Computed values

We ran r2SCAN+rVV10 on one H atom on free-standing monolayer h-BN with a vacancy cluster of one B and its three nearest neighbours (at the penetration transition state) (remark: bonds of the sheet break open) and found that its maximum guest harmonic frequency in the rigid-sheet approximation is 1644 cm⁻¹, its 2nd highest harmonic normal-mode frequency of the guest with all host atoms fixed is 1417 cm⁻¹ and its guest-only harmonic frequency, 3rd highest mode (sheet fixed, imaginary shown negative) is -601 cm⁻¹.